First-principles data

potassium barium tantalum oxide (K$_2$BaTa$_3$O$_9$) (P-3m1, trigonal), neutral K vacancy ($\mathrm{V_{K}}$), supercell of 30 atoms / DFT-HSE06 / DOS within ~0.4 eV of E$_F$: 0.118 states/eV per atom
TiAg$_2$ intermetallic (P6/mmm, hexagonal) / DFT-r2SCAN / DOS within ~0.2 eV of E$_F$: 0.796 states/eV per atom / mean carrier speed at the Fermi energy: 4.042 10⁵ m/s
PdAgZn$_2$ intermetallic (P4/mmm, tetragonal), (110)-oriented surface, 6.0 Å slab / DFT-HSE06 / workfunction: 4.38 eV
calcium nickel antimonide (Ca$_6$NiSb$_2$) (P-62m, hexagonal) / SevenNet-l3i5 (machine-learned potential) / volume: 30.5 Å^3/atom